First-principles data

tetragonal As1 Ca1 Ge1 Ru2 in I4mm, (100) plane strained biaxially by +1% by DFT (r2SCAN) => lattice constant c 10.20 Å, density 7.111 g/cm³, mean distance to the nearest neighbour 2.586 Å, shortest distance from Ge to its first shell of neighbours 2.420 Å, longest distance from Ge to its first shell of neighbours 2.732 Å, strain normal to the (100) plane -0.712 %
trigonal Mg3 S1 Te2 in P-3m1, (10-10) plane strained biaxially by -1% by hybrid DFT (HSE06) => lattice constant c 9.776 Å, density 4.374 g/cm³, mean distance to the nearest neighbour 2.795 Å, shortest distance from Te to its first shell of neighbours 2.892 Å, longest distance from Te to its first shell of neighbours 2.912 Å, strain normal to the (10-10) plane 0.690 %